Calculated properties

With r2SCAN+DMFT at 600 K with a fixed double counting, we obtain for Ru3VSi2 (space group P-3m1) (double counting: fixed, bands: r2scan, kelvin: 600) a percentage of magnetic-ion-derived states at the poorer edge of the DMFT gap Eg, reported as 0 if Eg is zero or set by a wide band of 0.00 %.

Calculations on Co4Fe9 (space group I4/m) (u: 6.2, double counting: fixed, bands: r2scan, kelvin: 600) with r2SCAN+DMFT at 600 K with U = 6.2 eV and a fixed double counting yield a percentage of magnetic-ion-derived states at the poorer edge of the DMFT gap Eg, reported as 0 if Eg is zero or set by a wide band of 0.00 %.

Calculations on Fe2MnV3 (space group P-3m1) (j: 0.64, double counting: fixed, bands: pbesol, kelvin: 600) with PBEsol+DMFT at 600 K with J = 0.64 eV and a fixed double counting yield a percentage of magnetic-ion-derived states at the poorer edge of the DMFT gap Eg, reported as 0 if Eg is zero or set by a wide band of 0.00 %.

Calculations on ZnCo2Si (space group P-6m2) (double counting: fixed, bands: pbesol, kelvin: 600) with PBEsol+DMFT at 600 K with a fixed double counting yield a percentage of magnetic-ion-derived states at the poorer edge of the DMFT gap Eg, reported as 0 if Eg is zero or set by a wide band of 0.00 %.